Simulation summary

Q: What does DFT (r2SCAN) give for orthorhombic ZnAgBaO3 (Cmcm)?
A: The calculated Eg (direct) is 1.38 eV.

Task: estimate the DFT (r2SCAN) result for a (0 0 1)-oriented surface of tetragonal Mn2MgNa2P2H2 (I4/mmm).
Answer: surface energy σ 0.43 J m-2

Q: What does vdW-DF-cx give for tetragonal ZrOSe (P4/nmm)?
A: The cell volume per atom is 16.5 Å³ per atom.

Task: estimate the DFT (r2SCAN) result for tetragonal ZnCr3B (I4/mmm).
Answer: net magnetic moment μ 0.00 Bohr magnetons per atom

Task: estimate the DFT (r2SCAN) result for ZrNbSi2 (Pbam).
Answer: cell volume per atom 17.3 Å³ per atom

Q: What does DFT (r2SCAN) give for hexagonal Ti3InN5 (P63/mmc)?
A: The heat of formation is -0.96 eV/atom.

Task: estimate the r2SCAN+rVV10 result for CrGeI4 (P2/m).
Answer: bulk modulus K 19 GPa

Task: estimate the r2SCAN+U result for NiV2O6 (P42/mnm).
Answer: net magnetic moment μ 0.00 Bohr magnetons per atom

Task: estimate the r2SCAN+U result for Ra3Fe4O9 (Im-3).
Answer: bulk modulus K 92 GPa

Q: What does DFT (r2SCAN) give for orthorhombic FeY3C4 (Immm)?
A: The net magnetic moment μ is 0.00 Bohr magnetons per atom.

Task: estimate the r2SCAN+rVV10 result for monoclinic IrBi2O7 (C2/m).
Answer: site magnetic moment (max.) 0.66 Bohr magnetons, saturation magnetisation μ_0M_s 0.00 T, abs(P(EF)) 0.00 % and energy by which FM order is favored over the best competing order -27 meV per magnetic atom

Task: estimate the DFT (r2SCAN) result for tetragonal Mo3Ge2 (I4/m).
Answer: calculated energy band gap 0.00 eV